Relaxed structures from a DFT study of Zr on Si's site near the interface of orthorhombic Hf0.5Zr0.5O2(100) on amorphous SiO2

They can include metastable forms and reference structures, such as a clean host or a free molecule. Learned potentials proposed many of the starting structures, and made any amorphous part.

A periodic cell (Hf25O174Si36Zr26, charge -1, net moment 1 μB), relaxed in r2SCAN:
261
Lattice="11.3069 0 0 0.0483 11.343 0 0 0 25.8547" pbc="T T T"
O 9.698 7.997 0.031
O 11.209 10.258 0.038
O 6.762 1.062 0.127
O 2.888 6 0.152
O 4.961 7.637 0.223
O 7.277 8.832 0.243
O 9.329 1.893 0.29
O 0.363 6.789 0.317
O 4.887 4.11 0.39
O 2.465 10.917 0.378
Zr 2.43 1.841 0.963
Zr 9.127 4.133 0.961
Hf 1.107 4.982 0.964
Hf 3.58 9.304 1.075
Zr 11.313 8.605 1.214
Zr 4.659 5.829 1.298
Zr 6.854 10.695 1.261
Hf 10.479 0.608 1.443
Hf 5.927 2.777 1.355
Hf 8.24 7.402 1.414
O 8.816 10.735 1.726
O 4.271 1.586 1.756
O 10.933 3.691 1.827
O 6.61 6.188 1.851
O 1.887 8.44 1.876
O 7.704 3.319 2.427
O 2.042 3.412 2.431
O 5.337 10.082 2.389
O 0.957 1.088 2.461
O 8.912 5.613 2.58
O 9.927 7.926 2.575
O 6.503 1.021 2.721
O 3.213 5.584 2.659
O 4.181 7.912 2.658
O 11.053 10.238 2.693
O 0.715 6.127 2.93
O 5.299 4.029 2.987
O 7.499 8.675 2.961
O 3.031 10.717 3.021
O 9.804 1.617 3.104
Zr 4.622 0.509 3.621
Zr 0.277 2.855 3.627
Zr 2.447 7.331 3.633
Zr 7.076 5.117 3.659
Zr 9.29 9.697 3.742
Hf 7.964 1.814 4.022
Hf 3.443 4.078 4.023
Hf 10.325 6.303 4.029
Hf 5.669 8.59 3.969
Hf 1.28 10.886 3.994
O 3.503 1.985 4.432
O 10.339 4.238 4.501
O 5.833 6.528 4.458
O 1.261 8.793 4.492
O 8.1 11.1 4.51
O 0.525 1.286 5.04
O 5.079 10.338 5.024
O 7.308 3.556 5.056
O 2.769 5.815 5.129
O 9.589 8.095 5.065
O 1.693 3.562 5.215
O 8.484 5.831 5.21
O 6.194 1.296 5.308
O 3.959 8.08 5.261
O 10.739 10.383 5.275
O 9.183 2.006 5.749
O 4.695 4.248 5.707
O 0.203 6.519 5.719
O 6.98 8.809 5.664
O 2.485 11.074 5.717
Zr 2.325 1.812 6.299
Zr 9.124 4.081 6.307
Zr 4.579 6.345 6.302
Zr 0.106 8.636 6.292
Zr 6.865 10.896 6.298
Hf 10.393 0.635 6.63
Hf 8.144 7.43 6.597
Hf 3.66 9.676 6.629
Hf 5.867 2.87 6.668
Hf 1.391 5.133 6.676
O 4.164 1.704 7.145
O 10.973 3.972 7.141
O 6.44 6.238 7.099
O 1.953 8.52 7.13
O 8.711 10.809 7.149
O 0.86 1.135 7.624
O 9.922 7.955 7.643
O 5.425 10.218 7.65
O 7.637 3.431 7.711
O 3.163 5.665 7.722
O 8.792 5.695 7.82
O 11.087 10.226 7.843
O 2.028 3.397 7.902
O 4.296 7.973 7.872
O 6.546 1.152 7.953
O 7.538 8.548 8.325
O 9.774 1.736 8.401
O 5.237 3.943 8.412
O 0.777 6.258 8.361
O 3.075 10.788 8.372
Zr 6.936 5.224 8.908
Zr 2.538 7.417 8.918
Zr 9.254 9.743 8.887
Zr 4.746 0.64 8.979
Zr 0.211 2.888 8.959
Hf 10.225 6.412 9.177
Hf 1.258 10.859 9.215
Hf 7.953 1.925 9.336
Hf 5.721 8.691 9.293
Hf 3.429 4.002 9.414
O 10.26 4.348 9.746
O 5.686 6.587 9.702
O 1.255 8.781 9.673
O 3.486 1.959 9.898
O 8.287 11.267 9.932
O 0.595 1.23 10.16
O 9.637 8.159 10.233
O 5.17 10.44 10.243
O 7.309 3.71 10.39
O 2.746 5.829 10.352
O 8.398 6.013 10.372
O 10.74 10.368 10.366
O 1.514 3.621 10.547
O 6.191 1.431 10.615
O 3.929 8.174 10.566
O 7.034 8.957 10.928
O 11.296 6.514 11.03
O 9.155 2.209 11.117
O 4.702 4.28 11.072
O 2.366 10.86 11.17
Zr 9.058 4.322 11.457
Zr 4.473 6.362 11.52
Zr 0.156 8.644 11.459
Zr 2.174 1.689 11.602
Hf 10.04 0.435 11.65
Zr 6.763 10.968 11.666
Hf 8.264 7.593 11.823
Hf 1.26 5.288 11.939
Hf 6.048 3.06 12.113
O 6.428 6.391 12.164
O 1.864 8.131 12.276
Hf 3.362 9.476 12.262
O 10.806 4.067 12.514
O 8.509 11.071 12.55
O 0.168 1.503 12.692
O 9.895 8.231 12.891
O 11.032 10.343 12.924
O 3.076 5.672 13.049
O 8.833 5.893 12.962
O 5.066 10.513 13.028
O 6.215 1.272 13.179
O 3.623 1.446 13.157
O 1.745 3.365 13.188
O 7.68 3.809 13.181
O 4.654 7.737 13.223
Si 0.182 2.924 13.415
O 7.296 8.356 13.513
Si 6.162 7.256 13.581
O 5.115 3.757 13.68
Si 4.857 0.605 13.809
O 0.783 5.977 13.812
Si 10.332 9.346 14.006
Si 7.918 5.176 14.108
O 2.642 9.985 14.087
Zr 3.373 3.551 14.466
Si 2.231 6.205 14.464
O 6.613 6.057 14.626
O 0.283 8.791 14.846
O 10.986 2.804 14.905
Si 1.859 9.064 15.137
O 9.191 9.674 15.114
O 2.557 7.606 15.173
O 8.809 4.986 15.439
O 4.818 0.641 15.456
O 2.711 5.077 15.509
O 2.681 2.086 15.691
O 0.25 0.354 15.966
Si 10.979 1.836 16.193
O 9.491 7.41 16.43
Si 3.981 1.633 16.475
O 4.818 3.104 16.539
O 9.415 1.631 16.572
Si 9.191 9.002 16.603
Si 9.398 5.823 16.699
O 1.788 9.691 16.656
O 10.785 5.111 17.138
Si 0.51 10.565 17.125
O 7.337 3.053 17.221
O 0.423 2.661 17.366
O 7.754 9.193 17.398
O 10.428 9.725 17.391
Si 5.892 3.591 17.676
Si 8.574 2.213 17.813
O 3.749 1.184 18.014
O 5.966 5.173 18.049
O 8.501 5.597 18.006
Si 10.976 3.853 18.152
O 0.788 0.028 18.497
O 8.006 0.979 18.685
O 9.571 3.18 18.665
Si 7.215 5.819 18.911
Si 7.038 8.946 18.864
O 5.493 2.805 19.026
O 7.2 7.389 19.222
O 5.434 9.139 19.205
Si 4.29 1.811 19.423
O 0.536 4.316 19.41
O 1.25 6.901 19.704
O 7.808 9.95 19.875
Si 8.415 0.08 19.963
O 0.519 9.383 20.041
Si 0.29 10.967 19.962
O 10.046 11.305 20.078
O 4.895 0.604 20.279
O 7.367 5.053 20.322
O 3.268 2.607 20.418
Si 1.1 5.437 20.39
O 3.056 8.75 20.413
Si 1.517 8.253 20.565
Si 4.664 8.819 20.623
O 2.567 5.055 20.907
O 0.986 0.413 21.144
O 5.014 4.371 21.191
O 7.923 0.837 21.279
O 5.176 7.453 21.336
Si 3.516 3.883 21.43
Si 6.533 4.606 21.63
O 0.146 5.559 21.694
Si 4.73 0.163 21.83
O 5.032 9.923 21.759
O 1.044 7.982 22.095
O 7.166 3.234 22.18
O 3.266 0.45 22.375
Si 7.238 1.653 22.456
Si 1.687 0.649 22.566
O 5.782 0.997 22.729
O 6.502 5.758 22.773
Si 0.447 6.662 22.848
Si 5.47 7.01 22.875
O 3.344 3.669 23.031
O 1.37 2.128 23.148
O 4.102 6.659 23.644
O 10.402 6.814 23.706
O 6.19 8.192 23.741
O 1.245 10.912 23.679
O 8.168 1.476 23.77
O 1.626 6.237 23.847
Si 2.483 2.845 24.138
Si 2.846 6.947 24.666
O 3.292 1.724 24.952
O 2.692 8.478 25.154
Si 5.894 8.662 25.247
Si 7.96 1.922 25.286
Si 10.203 6.458 25.29
Si 1.158 11.092 25.27
O 1.864 3.586 25.489
O 10.699 4.811 25.528
O 7.453 3.417 25.646
O 5.224 10.093 25.615
O 0.603 1.218 25.785
O 8.651 5.908 25.818

A periodic cell (Hf25O174Si36Zr26, charge -2), relaxed in r2SCAN:
261
Lattice="11.3069 0 0 0.0483 11.343 0 0 0 25.8547" pbc="T T T"
O 9.703 7.994 0.037
O 11.216 10.249 0.034
O 6.766 1.048 0.126
O 2.89 5.995 0.156
O 4.964 7.619 0.214
O 7.28 8.823 0.234
O 9.333 1.883 0.279
O 0.369 6.79 0.31
O 4.887 4.1 0.389
O 2.47 10.918 0.379
Zr 2.428 1.847 0.966
Zr 9.127 4.13 0.96
Hf 1.105 4.982 0.979
Hf 3.585 9.312 1.096
Zr 11.317 8.601 1.222
Zr 4.663 5.82 1.306
Zr 6.864 10.681 1.273
Hf 10.483 0.61 1.448
Hf 5.925 2.768 1.362
Hf 8.242 7.391 1.421
O 8.827 10.736 1.725
O 4.269 1.577 1.751
O 10.943 3.673 1.811
O 6.615 6.18 1.846
O 1.893 8.432 1.873
O 7.709 3.313 2.428
O 2.051 3.416 2.425
O 5.334 10.078 2.391
O 0.967 1.087 2.458
O 8.931 5.603 2.561
O 9.929 7.923 2.58
O 6.505 1.014 2.721
O 3.223 5.585 2.673
O 4.189 7.907 2.652
O 11.06 10.24 2.687
O 0.714 6.119 2.921
O 7.495 8.691 2.948
O 5.297 4.018 2.985
O 3.031 10.701 3.015
O 9.805 1.615 3.104
Zr 4.623 0.504 3.625
Zr 0.28 2.854 3.63
Zr 2.455 7.329 3.643
Zr 7.081 5.114 3.658
Zr 9.289 9.698 3.742
Hf 7.963 1.812 4.029
Hf 3.448 4.074 4.033
Hf 10.326 6.301 4.03
Hf 5.669 8.583 3.976
Hf 1.282 10.879 3.995
O 3.498 1.983 4.428
O 10.345 4.241 4.497
O 5.826 6.531 4.459
O 1.254 8.794 4.485
O 8.098 11.105 4.512
O 0.529 1.284 5.037
O 5.082 10.335 5.028
O 7.304 3.555 5.068
O 2.767 5.814 5.143
O 9.594 8.096 5.068
O 1.693 3.564 5.218
O 8.489 5.842 5.198
O 3.945 8.09 5.247
O 6.193 1.297 5.311
O 10.737 10.391 5.267
O 9.191 2.003 5.746
O 4.702 4.236 5.713
O 0.214 6.513 5.714
O 6.989 8.802 5.663
O 2.499 11.071 5.711
Zr 2.324 1.803 6.291
Zr 9.12 4.083 6.296
Zr 4.586 6.343 6.294
Zr 0.099 8.633 6.284
Zr 6.866 10.886 6.297
Hf 10.386 0.626 6.624
Hf 8.142 7.414 6.602
Hf 3.658 9.665 6.629
Hf 5.871 2.863 6.671
Hf 1.386 5.125 6.68
O 10.984 3.954 7.142
O 6.459 6.217 7.097
O 1.955 8.524 7.135
O 8.72 10.805 7.148
O 4.17 1.704 7.162
O 0.856 1.109 7.622
O 7.644 3.414 7.727
O 3.176 5.63 7.747
O 9.921 7.94 7.652
O 5.417 10.208 7.657
O 8.821 5.672 7.819
O 11.081 10.207 7.84
O 2.027 3.38 7.928
O 4.312 7.958 7.866
O 6.559 1.129 7.962
O 7.528 8.55 8.328
O 9.776 1.734 8.411
O 5.24 3.932 8.424
O 0.776 6.267 8.354
O 3.073 10.804 8.379
Zr 0.195 2.881 8.943
Zr 6.951 5.217 8.895
Zr 2.537 7.415 8.901
Zr 9.233 9.732 8.879
Zr 4.747 0.637 8.963
Hf 10.226 6.41 9.178
Hf 1.238 10.843 9.175
Hf 7.946 1.93 9.341
Hf 5.714 8.684 9.293
Hf 3.433 4.041 9.369
O 5.675 6.572 9.719
O 1.275 8.794 9.697
O 10.294 4.347 9.769
O 3.496 1.962 9.956
O 8.302 11.274 9.965
O 0.629 1.218 10.154
O 9.639 8.158 10.246
O 5.178 10.441 10.243
O 7.289 3.712 10.417
O 2.726 5.831 10.364
O 8.408 6.016 10.384
O 10.741 10.373 10.366
O 6.195 1.431 10.624
O 1.58 3.583 10.602
O 3.931 8.187 10.587
O 7.038 8.954 10.934
O 11.312 6.525 11.037
O 9.165 2.214 11.119
O 4.641 4.247 11.101
O 2.381 10.921 11.211
Zr 2.175 1.663 11.542
Zr 9.053 4.318 11.463
Zr 4.47 6.359 11.505
Zr 0.151 8.644 11.453
Hf 10.007 0.423 11.639
Zr 6.764 10.964 11.657
Hf 8.268 7.589 11.823
Hf 1.262 5.288 11.935
Hf 6.048 3.064 12.101
O 6.423 6.378 12.178
O 1.857 8.155 12.31
Hf 3.368 9.471 12.27
O 10.821 4.062 12.518
O 0.203 1.499 12.642
O 8.5 11.069 12.576
O 9.89 8.243 12.903
O 11.023 10.366 12.932
O 8.836 5.901 12.978
O 5.056 10.533 13.026
O 3.645 1.49 13.084
O 3.075 5.674 13.075
O 6.229 1.285 13.181
O 1.778 3.34 13.168
O 7.672 3.815 13.197
O 4.651 7.752 13.222
Si 0.21 2.91 13.39
O 7.29 8.358 13.517
Si 6.155 7.259 13.58
O 5.116 3.762 13.699
Si 4.857 0.635 13.781
O 0.777 5.976 13.818
Si 10.325 9.364 14.005
Si 7.909 5.184 14.111
O 2.653 10.004 14.106
Zr 3.38 3.603 14.474
Si 2.22 6.223 14.47
O 6.608 6.068 14.64
O 11.005 2.778 14.876
O 0.275 8.821 14.859
Si 1.855 9.084 15.141
O 9.184 9.687 15.122
O 2.544 7.623 15.182
O 4.8 0.673 15.43
O 8.797 4.987 15.45
O 2.703 5.108 15.533
O 2.673 2.113 15.672
O 0.247 0.351 15.973
Si 10.983 1.837 16.18
O 9.486 7.415 16.433
Si 3.969 1.655 16.457
O 4.808 3.126 16.541
O 9.415 1.647 16.552
Si 9.185 9.007 16.603
Si 9.393 5.828 16.699
O 1.784 9.696 16.671
O 10.783 5.118 17.136
Si 0.502 10.565 17.134
O 7.332 3.055 17.215
O 0.42 2.669 17.352
O 7.748 9.193 17.401
O 10.419 9.727 17.401
Si 5.891 3.599 17.674
Si 8.574 2.216 17.798
O 3.742 1.197 17.996
O 8.506 5.603 18.015
Si 10.973 3.857 18.145
O 5.971 5.179 18.055
O 0.772 0.038 18.503
O 8.014 0.976 18.666
O 9.569 3.18 18.655
Si 7.219 5.822 18.919
Si 7.03 8.946 18.865
O 5.495 2.804 19.02
O 7.205 7.393 19.233
O 5.423 9.126 19.196
Si 4.286 1.814 19.41
O 0.527 4.314 19.408
O 1.236 6.899 19.699
O 7.784 9.962 19.875
Si 8.404 0.087 19.958
O 0.517 9.384 20.037
Si 0.28 10.968 19.968
O 10.032 11.291 20.086
O 4.887 0.602 20.26
O 7.369 5.051 20.326
O 3.267 2.612 20.404
Si 1.094 5.435 20.39
O 3.049 8.74 20.403
Si 1.509 8.249 20.562
Si 4.656 8.812 20.618
O 2.567 5.055 20.891
O 0.967 0.415 21.152
O 5.012 4.375 21.181
O 7.913 0.864 21.261
O 5.17 7.451 21.334
Si 3.514 3.885 21.425
Si 6.527 4.61 21.634
O 0.149 5.555 21.698
O 5.023 9.924 21.743
Si 4.72 0.163 21.814
O 1.035 7.98 22.09
O 7.152 3.239 22.19
O 3.256 0.452 22.349
Si 7.23 1.657 22.458
Si 1.68 0.653 22.572
O 5.774 0.995 22.712
O 6.499 5.765 22.77
Si 0.449 6.66 22.855
Si 5.463 7.015 22.879
O 3.34 3.667 23.02
O 1.367 2.135 23.141
O 4.098 6.654 23.641
O 10.403 6.814 23.705
O 6.18 8.202 23.735
O 1.25 10.913 23.681
O 8.159 1.469 23.767
O 1.635 6.24 23.842
Si 2.482 2.846 24.14
Si 2.849 6.948 24.679
O 3.292 1.718 24.938
O 2.697 8.48 25.151
Si 7.958 1.912 25.291
Si 10.204 6.457 25.295
Si 5.892 8.657 25.253
Si 1.163 11.089 25.277
O 1.867 3.589 25.483
O 10.701 4.813 25.528
O 7.451 3.408 25.643
O 5.218 10.084 25.62
O 0.606 1.216 25.78
O 8.649 5.908 25.804

A periodic cell (Hf25O174Si36Zr26, charge -1, net moment 1 μB), relaxed in r2SCAN:
261
Lattice="11.3069 0 0 0.0483 11.343 0 0 0 25.8547" pbc="T T T"
O 11.21 10.25 0.034
O 6.757 1.069 0.143
O 2.882 5.99 0.119
O 4.963 7.641 0.215
O 7.283 8.833 0.227
O 9.328 1.909 0.314
O 0.375 6.784 0.274
O 4.872 4.101 0.394
O 2.469 10.909 0.361
Zr 2.431 1.843 0.946
Zr 9.129 4.138 0.971
Hf 1.111 4.981 0.951
Hf 3.581 9.291 1.043
Zr 11.315 8.589 1.194
Zr 4.653 5.832 1.279
Zr 6.854 10.69 1.256
Hf 10.484 0.605 1.441
Hf 5.924 2.782 1.367
Hf 8.241 7.399 1.391
O 4.267 1.587 1.749
O 8.817 10.738 1.72
O 10.937 3.703 1.833
O 6.609 6.186 1.839
O 1.892 8.439 1.855
O 7.707 3.324 2.442
O 2.048 3.415 2.418
O 5.332 10.086 2.377
O 0.96 1.092 2.455
O 3.209 5.592 2.642
O 8.91 5.621 2.578
O 9.921 7.929 2.552
O 6.501 1.025 2.725
O 4.184 7.919 2.65
O 11.059 10.234 2.686
O 0.713 6.149 2.912
O 7.498 8.683 2.944
O 5.301 4.038 2.99
O 3.03 10.724 3.022
O 9.811 1.617 3.105
Zr 4.617 0.512 3.614
Zr 0.283 2.86 3.622
Zr 2.45 7.344 3.623
Zr 7.078 5.126 3.657
Zr 9.292 9.701 3.729
Hf 7.968 1.82 4.022
Hf 3.447 4.092 4.016
Hf 10.328 6.312 4.02
Hf 5.672 8.601 3.961
Hf 1.281 10.891 3.99
O 3.514 2 4.431
O 10.346 4.251 4.497
O 5.837 6.539 4.454
O 1.269 8.801 4.488
O 8.109 11.105 4.501
O 0.534 1.294 5.038
O 5.089 10.349 5.017
O 7.314 3.57 5.06
O 2.78 5.832 5.121
O 9.597 8.103 5.053
O 1.695 3.578 5.199
O 8.49 5.843 5.211
O 6.208 1.307 5.311
O 3.97 8.095 5.263
O 10.748 10.39 5.275
O 9.192 2.021 5.748
O 4.699 4.262 5.706
O 0.211 6.533 5.707
O 6.988 8.817 5.656
O 2.497 11.088 5.714
Zr 2.338 1.826 6.288
Zr 9.129 4.097 6.304
Zr 4.603 6.36 6.296
Zr 0.105 8.647 6.292
Zr 6.878 10.906 6.292
Hf 10.398 0.645 6.627
Hf 8.153 7.444 6.6
Hf 3.671 9.694 6.627
Hf 5.886 2.886 6.666
Hf 1.402 5.154 6.66
O 10.985 3.993 7.136
O 6.456 6.247 7.102
O 1.956 8.551 7.132
O 8.722 10.817 7.133
O 4.172 1.723 7.151
O 0.87 1.148 7.622
O 9.93 7.967 7.64
O 5.432 10.241 7.645
O 7.659 3.444 7.715
O 3.179 5.68 7.718
O 8.807 5.708 7.831
O 6.555 1.18 7.947
O 2.049 3.41 7.863
O 4.301 7.992 7.875
O 11.085 10.245 7.856
O 0.791 6.28 8.349
O 7.544 8.563 8.32
O 9.792 1.74 8.404
O 5.269 3.961 8.407
O 3.083 10.816 8.385
Zr 0.225 2.914 8.931
Zr 6.976 5.232 8.931
Zr 2.539 7.453 8.918
Zr 9.243 9.771 8.903
Zr 4.778 0.663 8.978
Hf 10.241 6.429 9.191
Hf 1.255 10.877 9.201
Hf 7.97 1.937 9.347
Hf 3.447 4.077 9.348
Hf 5.734 8.707 9.298
O 5.708 6.6 9.698
O 1.26 8.82 9.681
O 10.298 4.357 9.761
O 3.531 2.008 9.928
O 8.203 11.258 9.861
O 0.626 1.255 10.168
O 9.646 8.184 10.23
O 5.192 10.466 10.231
O 2.758 5.86 10.325
O 7.348 3.722 10.406
O 8.441 6.007 10.401
O 10.735 10.426 10.406
O 1.579 3.619 10.458
O 6.2 1.462 10.605
O 3.932 8.207 10.567
O 7.048 8.958 10.931
O 11.314 6.537 11.031
O 9.203 2.202 11.125
O 4.671 4.292 11.061
O 2.372 10.943 11.194
Zr 2.199 1.731 11.545
Zr 9.13 4.303 11.511
Zr 4.475 6.393 11.514
Zr 0.152 8.668 11.469
Zr 6.814 10.99 11.647
Hf 10.175 0.504 11.747
Hf 8.279 7.595 11.832
Hf 1.284 5.278 11.943
Hf 6.03 3.084 12.118
O 6.428 6.411 12.165
O 1.859 8.215 12.285
Hf 3.377 9.52 12.29
O 10.901 4.019 12.54
O 8.569 11.105 12.496
O 0.408 1.543 12.688
O 1.976 3.409 12.893
O 9.903 8.264 12.895
O 3.082 5.793 13.015
O 8.85 5.895 12.99
O 11.064 10.371 12.984
O 5.112 10.516 13.017
O 3.648 1.414 13.077
O 6.249 1.287 13.152
O 7.64 3.84 13.178
O 4.668 7.796 13.207
O 7.319 8.364 13.517
Si 0.275 2.93 13.611
Si 6.162 7.286 13.578
O 5.019 3.703 13.677
Si 4.895 0.615 13.778
O 0.804 5.991 13.797
Si 10.343 9.357 14.035
Si 7.894 5.191 14.116
O 2.661 10.001 14.112
Si 2.252 6.239 14.449
Zr 3.271 3.495 14.488
O 10.346 2.393 14.599
O 6.585 6.076 14.619
O 0.288 8.775 14.863
O 9.186 9.694 15.121
O 2.567 7.627 15.191
Si 1.861 9.082 15.158
O 4.878 0.644 15.423
O 8.753 4.985 15.463
O 2.726 5.093 15.477
O 2.718 2.004 15.719
O 0.137 0.291 15.898
Si 10.694 1.717 16.024
O 9.412 7.427 16.411
Si 4.046 1.598 16.481
O 4.829 3.088 16.56
Si 9.155 9.02 16.61
O 9.263 1.388 16.703
Si 9.356 5.844 16.7
O 1.768 9.727 16.666
O 0.24 2.701 17.007
O 10.769 5.177 17.103
Si 0.461 10.58 17.107
O 7.336 3.052 17.263
O 7.719 9.22 17.404
O 10.407 9.7 17.408
Si 5.888 3.595 17.694
Si 8.525 2.171 17.892
O 3.839 1.123 18.019
Si 10.963 3.834 18
O 5.957 5.181 18.048
O 8.5 5.595 18.03
O 0.726 0.087 18.461
O 9.601 3.158 18.613
O 7.91 1.049 18.871
Si 7.203 5.815 18.918
Si 7.01 8.942 18.868
O 5.49 2.827 19.054
O 0.59 4.24 19.25
O 7.184 7.386 19.22
O 5.406 9.126 19.207
Si 4.328 1.784 19.433
O 1.201 6.851 19.624
O 0.559 9.379 19.949
O 7.778 9.924 19.896
Si 0.276 10.957 19.925
Si 8.391 0.044 20.037
O 10.024 11.252 20.067
O 4.955 0.607 20.317
O 7.349 5.035 20.323
Si 1.081 5.368 20.281
O 3.269 2.562 20.405
O 3.043 8.648 20.394
Si 1.485 8.198 20.492
Si 4.641 8.776 20.621
O 2.551 5.015 20.817
O 0.966 0.381 21.128
O 4.985 4.371 21.194
O 5.199 7.426 21.33
O 7.959 0.707 21.419
Si 3.49 3.861 21.395
Si 6.512 4.567 21.622
O 0.145 5.479 21.612
O 4.963 9.888 21.763
Si 4.72 0.136 21.851
O 0.961 7.931 22.007
O 7.12 3.167 22.135
O 3.248 0.457 22.356
Si 1.666 0.631 22.548
Si 7.22 1.604 22.497
O 5.773 0.932 22.787
O 6.501 5.712 22.777
Si 0.426 6.594 22.772
Si 5.482 6.977 22.868
O 3.289 3.667 22.996
O 1.336 2.105 23.137
O 4.109 6.642 23.634
O 10.393 6.735 23.659
O 6.205 8.161 23.734
O 1.239 10.894 23.67
O 8.165 1.506 23.806
O 1.626 6.23 23.778
Si 2.451 2.835 24.113
Si 2.832 6.931 24.627
O 3.276 1.724 24.93
O 2.691 8.463 25.125
Si 5.902 8.657 25.229
Si 7.955 1.936 25.317
Si 10.206 6.439 25.259
Si 1.157 11.084 25.26
O 1.846 3.58 25.472
O 10.697 4.798 25.529
O 5.231 10.088 25.593
O 7.441 3.428 25.675
O 0.6 1.208 25.778
O 8.652 5.9 25.808
O 9.706 7.982 25.851
